formula, system, theory, remark, result
a-In–Ga–Zn–O with cation ratio In:Ga:Zn = 2:1:1, "Ga atom (bonded to 4 O at 1.82 to 1.97 Å), undefected host, quenched structure no. 7", HSE06 on r²SCAN geometries, "such values missed their lab check; a learned potential made the glass; the sign means little, as η is near 1", ⁷¹Ga QCC (C_Q) -21.7 MHz
OH-terminated 4H-SiC(0001) (one OH per surface Si atom), "band of the O-H stretch of hydrogen-bonded OH bonded to Si (12 modes per cell), lateral cell size 1.0 nm²", PBEsol, "not checked against measurements; an idealized termination; rough, from few k-points", sum of the two in-plane components of the infrared intensity per cell 5400 km/mol